Computed values

La$_{4}$SSe$_{5}$(100) surface (No. 71), 4.3 Å film by HSE06 hybrid DFT => calculated E$_{g}$ 3.23 eV
Y$_{3}$Sb$_{2}$Te(11$\bar{2}$0) surface (No. 164), 8.6 Å film by DFT (PBEsol) => calculated E$_{g}$ 0.00 eV